Simulation summary

4H-silicon carbide, missing Si atom, 4H polytype, charge -1, spin 3/2, on the hexagonal site of Si, about C3v symmetry, nucleus: C with 4 Si at 1.88 to 1.91 Å, 2.96 Å from the atom with the most spin, mean of 6 alike | PBEsol on HSE06 geometries | A_iso(¹³C) 3.99 MHz | anisotropic ¹³C HFC A_aniso (A∥ = A_iso + 2A_aniso) 1.49 MHz | ∫(ρ↑ − ρ↓) dV over the atom's Voronoi cell 0.041 electrons
C in Fd-3m, B on C's site next to a vacancy of C, charge 0, spin 1/2, about Cs symmetry, nucleus: C with 3 C at 1.50 to 1.51 Å, 2.67 Å from the atom with the most spin | r2SCAN on HSE06 geometries (remark: may be spin-contaminated; in a test radical the isotropic part was over 25% off the all-electron value) | A_iso(¹³C) -58.1 MHz | anisotropic ¹³C HFC A_aniso (A∥ = A_iso + 2A_aniso) -21.3 MHz